DFT results

| Compound | Symmetry | Method | Result |
|---|---|---|---|
| hexagonal InK6S4Cl | P6_3mc | r2SCAN+rVV10 | energy above hull 0.0 meV/atom; cohesive energy 3.30 eV/atom; density 2.51 g/cm³ |
| La2Mg4NiAu | Amm2 | r²SCAN | elastic constant (C44) 25.0 GPa; elastic constant (C55) 30.4 GPa; elastic constant (C66) 47.1 GPa |
| orthorhombic Ga3In2As3S3 | Pmm2 | r2SCAN+rVV10 | mean Bader basin volume (In) 20.1 Å³; mean Bader basin volume (Ga) 15.8 Å³; mean Bader basin volume (As) 28.9 Å³; mean Bader basin volume (S) 31.6 Å³ |
| tetragonal BiCeNSe2 | P4/nmm | r2SCAN+rVV10 | calculated band gap 0.7 eV |